Simulation summary

When Cl7 Sb1 Zn1 (space group P-1, #2) is calculated with r²SCAN+rVV10, the V/N is 25.1 Å³ per atom.
When titanium manganese cobalt germanide (TiMnCo₄Ge₂) (space group Amm2, #38) (spin polarisation off) is calculated with r2SCAN, the V/N is 11.5 Å³ per atom.
When CuSn2Bi3 (space group P-3) is calculated with r²SCAN+rVV10, the V/N is 30.9 Å³ per atom.
We ran r2SCAN on O8 Pb1 Sb2 Sr1 (space group P-1, #2) and found that its V/N is 13.4 Å³ per atom.
When Ta3Fe6ZnGeSb (space group Imm2) is calculated with r2SCAN, the V/N is 13.6 Å³ per atom.
When GaCrGeS5 (space group P-1) is calculated with r²SCAN+rVV10, the V/N is 22.1 Å³ per atom.
We ran r²SCAN+rVV10 on PtIn2GeS5 (space group P32) and found that its V/N is 21.0 Å³ per atom.
We ran r2SCAN on cobalt germanide (Co₃Ge₇) (space group Im-3m, #229) and found that its V/N is 14.4 Å³ per atom.